DFT results

Formula	Symmetry	Case	Method	Remark	Result
hydroxylated α-cristobalite SiO<sub>2</sub>(101) (single silanols, 4.9 OH/nm²)	-	band of the symmetric C-H stretch of CH3 bonded to Si (2 modes per cell) at the reacting site after the step O-H* + SiMe3Cl → O-SiMe2Cl* + CH4, 1.6 nm² cell	rev-vdW-DF2	the product may have lower forms	mean bond distance of the stretching bonds 1.103 Å
amorphous InGaZnO4	-	Zn atom (neighbours O at 1.87, 1.99, 1.99 and 2.07 Å; nearest metal Ga at 2.93 Å; 2.57 Å from the defect) at interstitial H (charge 0; as H on metal; nearest metals Zn at 2.0 Å, Ga at 2.5 Å, Zn at 2.6 Å, Ga at 2.8 Å and Ga at 3.2 Å)	DFT (r2SCAN)	a learned potential made the glass; the structure isn't a minimum in HSE06; this form is never the stable one in HSE06	N<sub>s</sub>↑ − N<sub>s</sub>↓ in the atom's PAW sphere -0.003 electrons; p-projected spin density integrated over the atomic PAW sphere -0.002 electrons; d-orbital spin population in the atom's PAW sphere 0.002 electrons
diamond cubic Si	Fd-3m	scandium in an interstitial position, net spin 2 μB at charge +1 and 3 μB at charge 0	DFT (r2SCAN)	the spin is unsure; such values missed their lab check	PL FWHM (0 K, electron capture, initial charge +1) 0.07 eV; photoluminescence linewidth at 0 K for recombination of a valence-band hole with the defect in charge state 0 0.09 eV
Pd2Al3	P-3m1	interstitial Pd, in an open site, not as a dumbbell, lowest such form found	r2SCAN + dilute-defect thermodynamics with r2SCAN vibrations	not checked against measurements	log10 of the equilibrium defect concentration per lattice site at 400 °C in the stoichiometric crystal -3.9; log10 of the equilibrium defect site fraction (per lattice site) at 400 °C, 0.2 at.% Al excess -4.9; log10 of the equilibrium defect site fraction (per lattice site) at 400 °C, 0.2 at.% Pd excess -2.5
AlP	F-43m	Ti substituting for Al at an intrinsic stacking fault (ISF) on (111), charge +1, relative to its site in the bulk on the polar fault's lower-energy side	HSE06 on r2SCAN geometries (VASP)	not checked against measurements; uncertain by about 0.005 eV from the potential step across the fault	segregation energy in a hexagonally stacked layer 0.4 Å from the fault centre towards the cation face 0.003 eV; relative defect energy ΔE at a hexagonal (h) site 2.8 Å from the fault mid-plane towards the anion-polar face 0.034 eV; segregation energy in a cubic-stacked layer 3.6 Å from the fault centre towards the cation face -0.007 eV
the gas-phase dissociation TeMe(NHMe)⁺ → TeMe⁺ + NHMe	-	-	ωB97M-V//ωB97X-D3(BJ)	not checked against measurements	dissociation energy (T = 0 K) 2.91 eV
a-TiO<sub>2</sub> with an OH site density of 4.1 sites/nm²	-	reaction O-H* + Hf(MeCp)2Me(OMe) → O-Hf(MeCp)2Me* + MeOH (Hf(MeCp)2Me(OMe) = methoxo(methyl)bis(methylcyclopentadienyl)hafnium), 1.46 nm² cell	r2SCAN+rVV10	one patch of a glass that a learned potential made	length of the Hf-O bond created by the reaction, measured in the product 2.00 Å
β-Si<sub>3</sub>N<sub>4</sub>(0001) (NH<sub>2</sub>: 6.0 nm⁻², NH: 6.0 nm⁻²)	-	band of the Si-N stretch of NH2 bonded to Si (mixed with the motion of the slab's own bonds; one mode per cell) at the reacting site after the step N-H* + Hf(NEtMe)4 → N-Hf(NEtMe)3* + HNEtMe, 1.5 nm² cell	DFT (PBEsol)	not checked against measurements; the product may have lower forms; rough, from few k-points	IR intensity per cell summed over both in-plane directions 190 km/mol
substitutional N on the O site in amorphous In-Ga-O (In:Ga = 1:1)	-	at an O site originally bonded to Ga at 1.90 Å, Ga at 1.92 Å, In at 2.24 Å	hybrid DFT (HSE06)	a learned potential made the glass; not checked against measurements, and a related check on crystals missed; a single hole may be bound too weakly; one site in one model; may include the glass's own relaxation; includes a lasting rearrangement of the glass	(0/+) defect level below the bottom of the conduction band 0.53 eV; (0/+) defect level above the top of the valence band 2.11 eV
Mn(CO)5⁺ + H dissociation pathway of isolated MnH(CO)5⁺	-	-	ωB97M-V//ωB97X-D3(BJ)	not checked against measurements; far from the other functionals; the double hybrid and the other functionals disagree	dissociation energy (T = 0 K) 1.81 eV
gas-phase reaction ZnCl(NEtMe) → Zn(NEtMe) + Cl	-	-	ωB97M-V//PBE0-D3(BJ)	-	BDE at 298 K 453.3 kJ/mol; free energy change ΔG for the reaction at 298 K, 1 bar 413 kJ/mol; free energy change ΔG for the reaction at 500 K, 1 bar 384 kJ/mol; free energy change ΔG for the reaction at 700 K, 1 bar 355 kJ/mol
Ru	P6<sub>3</sub>/mmc	impurity-diffusion jump of one palladium atom into a neighboring ruthenium vacancy, 2.64 Å jump with fractional vector 0.33, 0.67, 0.5	RPBE + a wind-force scattering model	the same calculation in r2SCAN missed its lab check; the calculated sign isn't robust; its sign is often wrong in transition metals	electron-wind parameter K = ρZ_wind for I ∥ jump vector, counted negative when the wind drives the atom along the electron flow 11 micro-ohm cm
I substituting for one Si atom in the outermost atomic layer of Si-terminated ZrSi<sub>2</sub>(021)	-	axes c < a < b, I relaxes off the site	rev-vdW-DF2	-	signed vertical distance of I above the clean slab's top atoms 1.28 Å; off-site displacement of I 2.09 Å; closest iodine–zirconium contact distance 2.96 Å; AIM atomic charge q_I -0.54 e; maximum atomic displacement d<sub>max</sub> in the host 0.21 Å
an adlayer of Al(CH3) on Ni(111)	-	0.85 nm² cell	optB88-vdW//rev-vdW-DF2	not checked against measurements; the surface itself rearranges; at best metastable in rev-vdW-DF2	average formation energy per adsorbate with respect to solid Al, CH<sub>4</sub> gas and H<sub>2</sub> gas, 13.0 adsorbates/nm² 0.05 eV
gaseous RhMeF2⁺	-	quartet, cation of: difluoro(methyl)rhodium	PBE0-D3(BJ)//ωB97X-D3(BJ)	the doublet is spin-contaminated, so the true gap may differ much	electronic energy of the doublet relative to the quartet 0.44 eV
Si(NH<sub>2</sub>)⁺ + F + 2e⁻ channel in electron ionization of gaseous SiF(NH<sub>2</sub>)	-	-	CCSD(T)//ωB97X-D3(BJ)	not checked against measurements	E<sub>th</sub> (thermochemical, 0 K) 13.16 eV